Compound & Case & Functional & Remark & Mean length of the bonds involved in the stretch [Å] \\
\hline
amorphous SiO$_2$ slab bearing 4.1 OH per square nanometer of surface & band of the Si-O stretch of O bonded to Hf and Si (mixed with the motion of the slab's own bonds; one mode per cell) at the reacting site after the step O-H* + HfCl4 → O-HfCl3* + HCl, A$_{cell}$ = 1.5 nm² & DFT (PBEsol) & one small patch, and a learned potential made the glass; the product may have lower forms & 1.599 \\